Al2BiSb (I-42d) was studied in HSE06+D3, where its cell volume per atom equals 29.3 Å3/atom.
The (010) surface plane of SrMg9Al3 (No. 12) was studied in r2SCAN (remark: on the SrMgAl side of (010), next to Mg and Sr), where its DFT-r2SCAN reaction barrier for H2 dissociation from the adsorbed molecular precursor equals 0.54 eV, its Ea(H2(g) dissociative adsorption, r2SCAN) equals 0.452 eV, its final-state energy for H2 dissociation onto adjacent sites (r2SCAN) equals -0.69 eV and its TS energy for H2 bond scission calculated with the r2SCAN meta-GGA equals 0.45 eV.
Within r2SCAN, the (10-14) surface plane of Ti2CN (No. 166) is found to have a r²SCAN adsorption energy E_ads of molecularly adsorbed NH3 of -0.69 eV.
Within HSEsol, Sr8Ca15TiSb16 (Cm) is found to have a theoretical density of 3.91 g/cm3 and a formation energy with respect to competing phases of 23 meV per atom.